1. GeSbS (Pnna): r2SCAN+rVV10 χ (monolayer) 3.61 eV, monolayer thickness between outermost atomic centers 3.55 Å, bulk layer spacing d 6.29 Å, d$_{min}$ (interlayer, atom to atom) 3.71 Å